r²SCAN on r²SCAN+rVV10 geometries predicts that a C atom (in a molecule with no bond to the surface; bonded to 2 H and 2 C) of intact adsorbed (2,4-dimethylpentadienyl)(ethylcyclopentadienyl)ruthenium on β-Si3N4(0001) with 6.0 NH2 and 6.0 NH per nm² (coverage 0.67 per nm²) has a ground-state partial charge on C from Bader analysis of 0.09 e, a Bader charge on C in the core-hole state, including the charge of the hole of -1.07 e and an adsorbate's uptake of Bader electrons in response to core ionisation (overstates the charge transfer) of 0.05.